Simulation summary

1. solid Ni(C7H14NS2)2 (C7H14NS2 has SMILES CCCN(CCC)C(=S)[S-]), P-1 molecular crystal, primitive cell of 2 formula units, disorder represented by an ordered model: rev-vdW-DF2 (remark: this method missed its lab check on differences between like compounds) ZPE correction to the sublimation energy -4.8 kJ/mol
2. the sublimation Cd2(S2CNEt2)4(s) → Cd2(S2CNEt2)4(g), molecular crystal, space group P21/c, 2 formula units per primitive cell: rev-vdW-DF2 (remark: this method missed its lab check on differences between like compounds) ZPE correction to the sublimation energy -5.5 kJ/mol
3. formation of gas-phase W2Cl10 from crystalline W2Cl10, hypothetical molecular solid isotypic with the molybdenum analogue, P-1, Z(primitive) = 1: rev-vdW-DF2 (remark: this method missed its lab check on differences between like compounds; the crystal's electronic state is unsure) ZPE correction to the sublimation energy -1.9 kJ/mol
4. solid Hf(C4H9Se)2(C5H5)2 (C4H9Se has SMILES CC(C)(C)[Se-]), molecular crystal, space group P41212, 4 formula units per primitive cell, hypothetical packing copied from the Zr analogue: rev-vdW-DF2 (remark: this method missed its lab check on differences between like compounds) ZPE correction to the sublimation energy -4.4 kJ/mol